Computed values

## amorphous InGaZnO4 (cooled at 3 K/ps), Ga atom (bonded to 4 O; 2.42 Å from the defect) at interstitial H (charge -1; as a hydroxyl; nearest metals Ga at 2.4 Å, Ga at 2.4 Å, Zn at 2.6 Å, Ga at 3.2 Å and Ga at 3.3 Å)
r²SCAN results
remark: not checked against measurements; a learned potential made the glass; it may ionize in a larger cell; metals trap two of the electrons, and in HSE06 such forms are almost never as stable as charge +1; without the cell's charged background, about 0.2 eV higher per unit of positive charge; with the core hole its sign may differ
initial-state Ga 1s core-level binding energy shift relative to the Ga average in the defect-free film: -0.04 eV
change in the atom's initial-state Ga 1s binding energy on introducing the defect: 0.18 eV

## [Cr(NH<sub>3</sub>)(H<sub>2</sub>O)<sub>5</sub>]²⁺ in aqueous solution, octahedral, quintet
B3LYP-D4/C-PCM with no outer waters results
highest normal-mode frequency (harmonic): 3838 cm⁻¹

## Zn-doped BAs (F-43m, 3.12% of B sites substituted, 1.1×10²¹ cm⁻³), periodic array of neutral dopants, at the undoped r2SCAN lattice, no spin-orbit coupling
r²SCAN results
remark: the same calculation in HSE06 missed its lab check
theoretical ΔE<sub>g</sub> (undoped host, same hole density, jellium background): 0.019 eV
optical effective mass of the undoped host with the same number of holes in a jellium background: 0.348 m0
unscreened free-carrier plasma energy of the dopant-free host under p-type jellium doping to the same carrier concentration: 2.13 eV

## Rh (Fm-3m), Zn randomly substituted for Rh, 2.9 per 100 lattice sites, atoms at rest, averaged over directions
LDA + Kubo-Greenwood on PBEsol geometries results
ρ<sub>res</sub>: 9.1 μΩ cm
specific residual resistivity of the defects ρ<sub>0</sub>/c: 3.2 μΩ cm per % of sites

## a free-standing (010) film of 6 cation layers cut from brookite (Pbca) TiO2, indexed on a 9.2 × 5.4 × 5.1 Å cell, with 2 HF taken up on each face per 47 Å² cell
one-shot HSE06 on r2SCAN+rVV10 orbitals and geometries results
remark: not checked against measurements
surface energy γ (mean of both faces, relative to the crystal and free HF at 0 K): -0.04 J/m²
ΔE per adsorbed HF with respect to the clean film (negative when adsorption is favored): -1.389 eV

## gaseous Cr(C6H6)(CO), name: (benzene)(carbonyl)chromium
ωB97M-V//ωB97X-D3(BJ) results
remark: not checked against measurements
adiabatic ionisation potential (AIP): 5.11 eV

## gaseous IrCl2Br2, name: dibromodichloroiridium
r2SCAN-D4//ωB97X-D3(BJ) results
remark: not checked against measurements; a ground state's spin is unsure; this method's vertical and adiabatic electronic energies are in an impossible order, so at least one is poor
AEA: 4.28 eV

## a-Al<sub>2</sub>O<sub>3</sub>/a-SiO<sub>2</sub> stack, O atom (bonded to 1 Si at 1.68 Å and 2 Al at 1.89 to 1.91 Å; 2.6 Å from the defect's centre; 0.2 Å into the amorphous SiO2 from the interface) at an O vacancy with added H (charge +1; 1.1 Å into the amorphous Al2O3 from the interface) in a stack
HSE06 ΔSCF results
remark: atoms' shifts narrowly missed their lab check; one small model of the interface; includes this model's interface dipole
O 1s core-level shift with respect to the mean binding energy in the interior of a-Al<sub>2</sub>O<sub>3</sub> without the defect: 1.33 eV

## SiH<sub>2</sub>Cl on Co/Si-terminated CoSi(100) with 3.4 preadsorbed CH<sub>2</sub>CHCH<sub>2</sub> per nm², 1.17 nm² cell
rev-vdW-DF2 results
remark: the layer rearranges into a higher form than its reference, and a lower one may exist
d<sub>min</sub>(Si–Co), adsorbate Si to surface Co: 2.23 Å
shortest adsorbate-surface Si-Si bond length: 2.58 Å
d<sub>min</sub>(H–Co), adsorbate H to surface Co: 1.58 Å
d<sub>min</sub>(Cl–Co), adsorbate Cl to surface Co: 2.53 Å
maximum Si–H bond distance in the adsorbate: 1.79 Å
intramolecular Si–Cl bond length of the adsorbed species: 2.24 Å

## bare Nb(110), ordered monolayer of the phosphonic acid C6H7O3P (R-PO(OH)2 → RPO3H* + ½ H2, R = phenyl), 3.72 molecules per nm², 2 per cell
r2SCAN+rVV10 on rev-vdW-DF2 geometries results
remark: not checked against measurements; a ring has leant over, and binds through its carbons; a proton has passed between the heads, so the equation gives their average form
average reaction energy per adsorbate (uncoated surface and gas as reference, negative = favourable): -4.12 eV

## wurtzite GaN (P63mc), Nb on Ga's site, charge +1, spin 1/2, about C1 symmetry, nucleus: Ga with 4 N at 1.93 to 1.97 Å, 3.18 Å from the atom with the most spin
PBEsol on HSE06 geometries results
⁶⁹Ga nuclear quadrupole coupling eQV_zz/h: 13.3 MHz
spin density integrated over the atom's Voronoi cell: 0.012 electrons

## ZrCl<sub>4</sub> adsorbate on hydroxylated α-phase Al<sub>2</sub>O<sub>3</sub>(1-102) with surface densities of 4.1 nm⁻² terminal OH and 4.1 nm⁻² bridging OH, coverage 0.82 per nm², intact
RPBE-D3//r2SCAN+rVV10 results
remark: not checked against measurements; a bond of the surface opens
ΔE<sub>ads</sub> (negative means binding): -2.65 eV